Calculated properties

1. Ga5InP6 (No. 8): MACE-MPA-0+D3(BJ) (machine-learned potential) (remark: without LO-TO splitting) highest optical phonon frequency at Γ 379 cm^-1
2. Co6TiSi6 (No. 191): SevenNet-l3i5 (machine-learned potential) (remark: without LO-TO splitting) highest optical phonon frequency at Γ 496 cm^-1